I41/a barium tungstate (101) with a Fdd2 Sr3P4(010) overlayer, coincidence cell 2 | r2SCAN+rVV10 | work of separation: 0.985 J/m² | shortest distance across: 2.44 Å | interface dipole: 0.734 eV
tin(100) coating on strontium oxide (110) | r2SCAN+rVV10 (remark: this method failed a lab check: a work of adhesion's change between two substrates) | work of separation: 1.19 J/m² | work of adhesion (at most twice the metal's surface energy): 1.19 J/m² | contact angle: 0 degrees
Fm-3m LaBi(100) on Pm-3m NbO(100) | r2SCAN+rVV10 | work of separation: 1.60 J/m² | shortest distance across: 2.71 Å | contact potential: 0.807 eV
F-43m gallium arsenide (110) with a R-3c iridium trifluoride (10-14) overlayer | r2SCAN+rVV10 | work of separation: 2.36 J/m² | shortest distance across: 1.95 Å | interface dipole: 2.72 eV
Pbam Y4C5(100) with an Im-3m lithium(100) overlayer | r2SCAN+rVV10 | work of separation: 1.54 J/m² | shortest distance across: 2.19 Å | contact potential: -0.416 eV
Pm-3m lanthanum aluminate (110) with a P63/mmc rhenium(10-11) overlayer | r2SCAN+rVV10 (remark: this method failed a lab check: work of separation) | work of separation: 1.87 J/m²
R-3m sodium lutetium sulfide (0001) with a Fm-3m gold(111) overlayer | r2SCAN+rVV10 (remark: this method failed a lab check: work of separation) | work of separation: 0.513 J/m²
P63/mmc cobalt(0001) with a Cmcm hafnium disilicide (010) overlayer, coincidence cell 3 | r2SCAN+rVV10 | work of separation: 4.26 J/m² | shortest distance across: 2.24 Å | contact potential: 0.262 eV
Fm-3m lanthanum phosphide (100) with a Pm-3m barium zirconate (100) overlayer, coincidence cell 2 | r2SCAN+rVV10 | work of separation: 0.882 J/m² | shortest distance across: 2.46 Å | interface dipole: -0.594 eV
P21/c zirconia(110) with a P63/mmc neodymium(0001) overlayer | r2SCAN+rVV10 (remark: this method failed a lab check: work of separation) | work of separation: 1.74 J/m²
Fm-3m titanium carbide (100) with a Cmcm LaRh(010) overlayer | r2SCAN+rVV10 | work of separation: 2.11 J/m² | shortest distance across: 2.04 Å | contact potential: -1.71 eV
silver(001) coating on TaN-terminated tungsten carbide-type tantalum nitride (10−11) | r2SCAN+rVV10 | work of separation: 1.89 J/m² | work of adhesion (at most twice the metal's surface energy): 1.89 J/m² | contact angle: 62.5 degrees | spacing: 2.33 Å
Fm-3m silver bromide (100) with a P63/mmc InGaO3(11-20) overlayer | r2SCAN+rVV10 | work of separation: 0.961 J/m² | shortest distance across: 2.42 Å | interface dipole: -0.0775 eV
Pnma CaZrO3(001) on Cmcm Sr2Ta2O7(010) | r2SCAN+rVV10 | work of separation: 1.10 J/m² | shortest distance across: 2.36 Å | interface dipole: 0.173 eV
P-3m1 calcium iodide (0001) with a Fm-3m aluminum(110) overlayer | r2SCAN+rVV10 (remark: this method failed a lab check: work of separation) | work of separation: 0.229 J/m²
Fm-3m SrF2(110) on I4mm BaSrTi2O6(110) [perovskite (100)], fit 2 | r2SCAN+rVV10 | work of separation: 1.37 J/m² | shortest distance across: 2.01 Å | interface dipole: -1.14 eV
Fd-3m ZrMo2(111) on P-3m1 PtSe2(0001) | r2SCAN+rVV10 | work of separation: 2.76 J/m² | shortest distance across: 2.44 Å | contact potential: -1.89 eV
P-3m1 Hf2N2S(01-11) on P42/mnm GeO2(100) | r2SCAN+rVV10 | work of separation: 0.742 J/m² | shortest distance across: 1.84 Å | interface dipole: -0.264 eV
R-3m GST124(0001) with a R-3 calcium stannate (0001) overlayer | r2SCAN+rVV10 | work of separation: 0.340 J/m² | shortest distance across: 3.36 Å | interface dipole: -0.636 eV
Fm-3m Ni(100) on Fd-3m Ge(100) | r2SCAN+rVV10 (remark: this method failed a lab check: work of separation) | work of separation: 2.94 J/m²
I41/a NbO2(100) on F-43m BN(110) | r2SCAN+rVV10 | work of separation: 1.11 J/m² | shortest distance across: 1.44 Å | interface dipole: -1.98 eV
C2/c yttrium orthosilicate (10-1) with an I4/mmm diplatinum silicide (101) overlayer | r2SCAN+rVV10 (remark: this method failed a lab check: work of separation) | work of separation: 0.883 J/m²
P63/mmc ruthenium(0001) with a Pm-3m TaIr3(111) overlayer | r2SCAN+rVV10 | work of separation: 6.12 J/m² | shortest distance across: 2.67 Å | contact potential: 0.351 eV
R-3m TlBiTe2(01-12) on F-43m GaAs(110), fit 3 | r2SCAN+rVV10 | work of separation: 0.502 J/m² | shortest distance across: 2.68 Å | interface dipole: -0.548 eV
Pnma praseodymium scandate (100) with a Fm-3m niobium nitride (100) overlayer | r2SCAN+rVV10 (remark: this method failed a lab check: work of separation) | work of separation: 2.09 J/m²
I4/mmm Na2HgO2(110) on Pm-3m BaSnO3(110) | r2SCAN+rVV10 | work of separation: 1.09 J/m² | shortest distance across: 2.10 Å | interface dipole: -1.37 eV
Cmmm Nb5B6(010) on P-3m1 Ta2C(10-10) | r2SCAN+rVV10 | work of separation: 5.22 J/m² | shortest distance across: 2.42 Å | contact potential: 0.371 eV
Pbcm lead(II) oxide (100) with a P42/mnm tin dioxide (101) overlayer | r2SCAN+rVV10 | work of separation: 0.453 J/m² | shortest distance across: 3.03 Å | interface dipole: 0.773 eV
Pm-3m NiAl(110) on I41/a SrAu2O4(110) | r2SCAN+rVV10 (remark: this method failed a lab check: work of separation) | work of separation: 3.73 J/m²
I41/a SrMoO4(001) on P-3m1 CaI2(0001) | r2SCAN+rVV10 | work of separation: 0.223 J/m² | shortest distance across: 3.29 Å | interface dipole: 0.287 eV
molybdenum(110) coating on Hf-terminated strontium hafnate (101) | r2SCAN+rVV10 (remark: this method failed a lab check: a work of adhesion's change between two substrates) | work of separation: 1.80 J/m² | work of adhesion (at most twice the metal's surface energy): 1.80 J/m² | contact angle: 118 degrees
P4/nmm Ta2Se(001) on Pnnm CrB4(101) | r2SCAN+rVV10 | work of separation: 0.611 J/m² | shortest distance across: 2.68 Å | contact potential: -1.41 eV